Computed values

When Co2FeGe (P4/mmm, #123) is calculated with r²SCAN, the electrons per atom (filled shells, Co 3d) is 7.9, the band centre from the Fermi level (filled shells, Co 3d) is -2.63 eV, the electrons per atom (filled shells, Fe 3d) is 6.6, the band centre from the Fermi level (filled shells, Fe 3d) is -3.64 eV, the electrons per atom (filled shells, Ge 4s) is 1.4 and the band centre from the Fermi level (filled shells, Ge 4s) is -10.19 eV.
When C22H24Cl2N2O4 (P-1, #2) is calculated with r2SCAN+rVV10, the electrons per atom (filled shells, C 2p) is 2.7, the band centre from the valence band top (filled shells, C 2p) is -5.67 eV, the electrons per atom (filled shells, H 1s) is 0.6, the band centre from the valence band top (filled shells, H 1s) is -5.98 eV, the electrons per atom (filled shells, O 2p) is 4.6 and the band centre from the valence band top (filled shells, O 2p) is -3.66 eV.
When AcFeN2 (P3121, #152) is calculated with r²SCAN, the electrons per atom (filled shells, Fe 3d) is 6.1, the band centre from the valence band top (filled shells, Fe 3d) is -3.31 eV, the electrons per atom (filled shells, Ac 6d) is 1.4, the band centre from the valence band top (filled shells, Ac 6d) is -2.77 eV, the electrons per atom (filled shells, Ac 5f) is 0.4 and the band centre from the valence band top (filled shells, Ac 5f) is -2.34 eV.
When Ti2CoGe2 (C2/m) is calculated with r²SCAN, the electrons per atom (filled shells, Ti 3d) is 2.9, the band centre from the Fermi level (filled shells, Ti 3d) is -1.86 eV, the electrons per atom (filled shells, Co 3d) is 8.0, the band centre from the Fermi level (filled shells, Co 3d) is -1.95 eV, the electrons per atom (filled shells, Ge 4s) is 1.4 and the band centre from the Fermi level (filled shells, Ge 4s) is -9.42 eV.
When Rb3Sb2Br9 (P21/c, #14) is calculated with r2SCAN+rVV10, the electrons per atom (filled shells, Rb 4p) is 6.0, the band centre from the valence band top (filled shells, Rb 4p) is -10.20 eV, the electrons per atom (filled shells, Sb 5s) is 1.9, the band centre from the valence band top (filled shells, Sb 5s) is -7.85 eV, the electrons per atom (filled shells, Sb 5p) is 2.2 and the electrons per atom (filled shells, Br 4p) is 5.5.
We ran r2SCAN+rVV10 on Tl2PbGeBr6 (P21/c, #14) and found that its electrons per atom (filled shells, Ge 4s) is 1.9, its band centre from the valence band top (filled shells, Ge 4s) is -6.64 eV, its electrons per atom (filled shells, Ge 4p) is 1.6, its electrons per atom (filled shells, Br 4p) is 5.3 and its band centre from the valence band top (filled shells, Br 4p) is -2.57 eV.
When RbK2Zn2F7 (I4/mmm, #139) is calculated with r²SCAN, the electrons per atom (filled shells, F 2p) is 5.8 and the band centre from the valence band top (filled shells, F 2p) is -2.36 eV.
We ran r²SCAN on CuScSnS3 (P21/m, #11) and found that its electrons per atom (filled shells, Cu 3d) is 9.7, its band centre from the valence band top (filled shells, Cu 3d) is -2.34 eV, its electrons per atom (filled shells, Sc 3d) is 1.7, its electrons per atom (filled shells, Sn 5s) is 1.9, its band centre from the valence band top (filled shells, Sn 5s) is -5.75 eV and its electrons per atom (filled shells, Sn 5p) is 1.6.
When ordered Ba0.25Sr0.75MoO3 (P4/nmm, #129) is calculated with r2SCAN+U, the electrons per atom (filled shells, Ba 5p) is 5.9, the band centre from the valence band top (filled shells, Ba 5p) is -12.66 eV, the electrons per atom (filled shells, Mo 4d) is 3.8, the band centre from the valence band top (filled shells, Mo 4d) is -4.47 eV, the electrons per atom (filled shells, O 2p) is 5.1 and the band centre from the valence band top (filled shells, O 2p) is -4.47 eV.
When Ni4PtSe8 (C2/m, #12) is calculated with r²SCAN, the electrons per atom (filled shells, Ni 3d) is 8.6, the band centre from the Fermi level (filled shells, Ni 3d) is -2.62 eV, the electrons per atom (filled shells, Pt 5d) is 8.7, the band centre from the Fermi level (filled shells, Pt 5d) is -3.95 eV, the electrons per atom (filled shells, Se 4p) is 4.4 and the band centre from the Fermi level (filled shells, Se 4p) is -3.91 eV.
We ran r2SCAN+rVV10 on C8H5FeNO2S (P-1, #2) and found that its electrons per atom (filled shells, N 2p) is 3.6, its band centre from the valence band top (filled shells, N 2p) is -2.93 eV, its electrons per atom (filled shells, H 1s) is 0.7, its band centre from the valence band top (filled shells, H 1s) is -6.59 eV, its electrons per atom (filled shells, Fe 3d) is 6.7 and its band centre from the valence band top (filled shells, Fe 3d) is -1.79 eV.
When Fe2Ru3Ir7 (Fmmm) is calculated with r²SCAN, the electrons per atom (filled shells, Fe 3d) is 6.5, the band centre from the Fermi level (filled shells, Fe 3d) is -3.48 eV, the electrons per atom (filled shells, Ru 4d) is 7.2, the band centre from the Fermi level (filled shells, Ru 4d) is -3.12 eV, the electrons per atom (filled shells, Ir 5d) is 7.9 and the band centre from the Fermi level (filled shells, Ir 5d) is -3.72 eV.